Computed values

Within HSE06 (partly with r2SCAN force constants) + T-matrix and Boltzmann transport, an interstitial phosphorus atom (P_i) in 3C-silicon carbide (F-43m) (net charge +5 per defect, number density 1 x 10^20/cm^3, scattering by free charge carriers excluded) (remark: the same calculation in r2SCAN missed its lab check on dopants that give free carriers; the defect's scattering is probably a little low; may not be converged in the phonon mesh) is found to have a lattice thermal conductivity at 300 K (with only the defect's force-constant change, as if it had no mass) of 281 W/(m K).